Calculated properties

r2SCAN meta-GGA gives the point defect O_i in trigonal CaI3LaSi (P-3m1) an interstitial oxygen binding energy of 4.37 eV, a ΔV on adding one O atom of 13.7 Å3 and a ΔM_tot of the cell on adding one O atom of 0.00 μ_B.